Calculated properties

Calculations on the etch step (*CH2)SiF3 + HF(g) → *CH3 + SiF4(g) (HF breaking the last Si-C back bond) on hydroxylated α-cristobalite SiO2(101) (4.9 OH/nm², single silanols) (1.63 nm² cell) with HSE06-D3(BJ)//r2SCAN+rVV10 (remark: r2SCAN+rVV10 missed its lab check on barriers) yield a reaction barrier measured from the adsorbed initial state of 2.00 eV, a ΔE‡ measured from the separated reactants of 1.42 eV and a reverse activation energy relative to the adsorbed products of 2.56 eV.
Calculations on the etch step (*Si)2(*SiBr)SiBr + MeOH(g) → (*Si)2(*SiBr)Si(OCH3) + HBr(g) (MeOH replacing Br) on dimerized Si(100)-(2×1) with one terminal Si-Br bond per dimer atom (1.18 nm² cell) with HSE06-D3(BJ)//r2SCAN+rVV10 with a CCSD(T) cluster correction (remark: r2SCAN+rVV10 missed its lab check on barriers) yield a reaction barrier measured from the adsorbed initial state of 0.89 eV, a ΔE‡ measured from the separated reactants of 0.68 eV, a reverse activation energy relative to the adsorbed products of 0.79 eV and an overall E_a (max. rise from any state to a later one, incl. desorption) of 0.89 eV.
With ωB97M-V//r2SCAN+rVV10, we obtain for the reaction Ge-H* + Zr(NMe2)4 → Ge-NMe2* + ZrH(NMe2)3 (ligand's swap with surface hydrogen) on 2×1-reconstructed Ge(100) with each dimer atom terminated by one H (1.28 nm² cell) (remark: not checked against measurements) an activation energy with respect to the adsorbed reactant of 0.84 eV, an apparent barrier referenced to separated reactants of 0.03 eV, a reverse activation energy from the adsorbed products of 0.59 eV and an effective energy barrier including the desorption step (largest climb from any state to any later state) of 1.54 eV.
Calculations on the etch step (*N)SiF3 + HF(g) + HF(g) → *NH + HF(g) + SiF4(g) (HF breaking the last Si-N back bond, with a second HF as the proton's relay; once the site has reacted with 2 HF) on β-Si3N4(0001) with 6.0 F and 6.0 NH per nm² (1.50 nm² cell) with HSE06-D3(BJ)//r2SCAN+rVV10 with a CCSD(T) cluster correction (remark: r2SCAN+rVV10 missed its lab check on barriers) yield a reaction barrier measured from the adsorbed initial state of 1.54 eV, a ΔE‡ measured from the separated reactants of 0.82 eV and a reverse activation energy relative to the adsorbed products of 2.18 eV.
Calculations on the reaction SiH2(g) + H* → SiH3* (insertion in a surface bond) at a surface N atom on hydrogen-covered GaN(000-1) (H on three top atoms in four, 1.05 nm² cell) with r2SCAN+rVV10 (remark: not checked against measurements) yield an activation energy with respect to the adsorbed reactant of 2.93 eV and a reverse barrier of 3.35 eV.
Calculations on the reaction WF6 → WF5* + F* (dissociative adsorption) on bare GaAs(110) (1.35 nm² cell) with r2SCAN+rVV10 (remark: this method missed its lab check on barriers) yield an activation energy with respect to the adsorbed reactant of 0.62 eV, an apparent barrier referenced to separated reactants of 0.11 eV, a reverse barrier of 0.48 eV and an energetic span of the reaction path (largest rise from any state to a later one) of 0.62 eV.
Calculations on the etch step Cl2(g) → Cl (on 1 O) + Cl (on 2 Ga), with the surface's O-Ga formed (Cl2 breaking its Cl-Cl bond) on clean β-Ga2O3(010) surface (1.37 nm² cell) with HSE06-D3(BJ)//r2SCAN+rVV10 (remark: not checked against measurements; the surface is metastable, as it has a lower form) yield a reaction barrier measured from the adsorbed initial state of 0.19 eV, a ΔE‡ measured from the separated reactants of -0.50 eV and a reverse barrier of 1.11 eV.
Calculations on the etch step *GaCl + HCl(g) → *GaCl-Cl + H (on 1 P), where Cl is shared with Ga (HCl splitting its H-Cl bond; once the site has reacted with 1 HCl) on bare GaP(110) (1.25 nm² cell) with rev-vdW-DF2//r2SCAN+rVV10 (remark: not checked against measurements; a higher saddle may lie on the way; the saddle covers only a later part of the step) yield an activation energy from the initial state of 0.94 eV and an energy of the TS referenced to the separated reactants of -0.49 eV.
Calculations on the ligand transfer F* + Zn(acac)2 → acac* + ZnF(acac), which hands acac to a top Li atom (originally bonded to 5 F) on LiF(100) (1.18 nm² cell) with HSE06-D3(BJ)//r2SCAN+rVV10 (remark: r2SCAN+rVV10 missed its lab check on barriers; a higher saddle may lie on the way; crowded by its periodic images; no saddle was found; the ligand ends on another atom) yield a reaction barrier with respect to the adsorbed reactant of 2.92 eV and an overall activation barrier including product desorption (maximum energy increase from any state to a subsequent one) of 2.92 eV.
Calculations on the etch step *LaF + HF(g) → *LaF-F + H (on 1 O) (HF splitting its H-F bond; once the site has reacted with 1 HF) on bare hexagonal La2O3(0001) (1.20 nm² cell) with r2SCAN+rVV10 (remark: not checked against measurements; no saddle was found) yield an activation energy relative to the start of the reaction path of 0.00 eV.
With rev-vdW-DF2//r2SCAN+rVV10, we obtain for the reaction CCTBA → CO* + C11H10Co2O5* (dissociative adsorption) on bare Mo(110) facet (1.12 nm² cell) (remark: r2SCAN+rVV10 missed its lab check on barriers; a lower path may exist; the saddle may be that of another motion) an activation energy with respect to the adsorbed reactant of 0.51 eV, an apparent barrier referenced to separated reactants of -4.90 eV and a reverse barrier of 0.20 eV.
Calculations on the reaction Ta-O + H2S → Ta-SH + H-O of one molecule with one Ta-O bond in amorphous Ta2O5 (at the bond with the lowest transition state found) with r2SCAN+rVV10 (remark: barely checked against measurements; a learned potential made the glass; probably about 0.2 eV too low, to judge by coupled cluster on molecules; the search is unsure in glasses with a metal; not counting bonds whose product is barely a minimum; the attacked bond doesn't fully break; a higher saddle may lie on the way; includes the molecule's move from another atom, where it may react more easily) yield an E_TS − E(lowest state of the molecule beside the bond) of 0.75 eV.
With rev-vdW-DF2//r2SCAN+rVV10, we obtain for the reaction Cl* + H* → HCl(g) (recombinative desorption) at the two atoms of one dimer (Ge-Cl and Ge-H) on otherwise clean Si(001)-2×1, with its top three layers of Ge (2.36 nm² cell) (remark: r2SCAN+rVV10 missed its lab check on barriers) an activation energy barrier (E_a) of 1.41 eV, a reverse activation energy from the adsorbed products of 0.11 eV and an effective energy barrier including the desorption step (largest climb from any state to any later state) of 1.56 eV.
Calculations on the etch step *AsH + HF(g) → F (on 1 In) + *AsH-H (HF splitting its H-F bond; once the site has reacted with 1 HF) on bare (110)-oriented InAs substrate (1.57 nm² cell) with rev-vdW-DF2//r2SCAN+rVV10 (remark: not checked against measurements; a higher saddle may lie on the way; the saddle covers only a later part of the step) yield a reaction barrier measured from the adsorbed initial state of 1.14 eV and a ΔE‡ measured from the separated reactants of 0.09 eV.
With rev-vdW-DF2//r2SCAN+rVV10, we obtain for the ligand transfer O* + COF2 → O-COF* + F*, which hands F to a top Y atom (originally bonded to 5 O) on bare bixbyite Y2O3(111) (1.94 nm² cell) (remark: not checked against measurements; a higher saddle may lie on the way; the saddle covers only a later part of the step) a reaction barrier with respect to the adsorbed reactant of 0.71 eV and an energy of the TS referenced to the separated reactants of -1.27 eV.
With r2SCAN+rVV10, we obtain for the reaction H2(g) + C2H5* → H* + C2H6(g) (exchange with a surface group; the molecule's H atom bonds to the surface group's C atom, and the rest of the molecule stays on the surface) at a surface In atom on H-terminated InN(0001) apart from the reaction site (H on three top atoms in four, a neighbouring In bears H, 1.30 nm² cell) (remark: not checked against measurements) an activation energy with respect to the adsorbed reactant of 0.98 eV, an apparent barrier referenced to separated reactants of 0.80 eV and a reverse activation energy from the adsorbed products of 1.40 eV.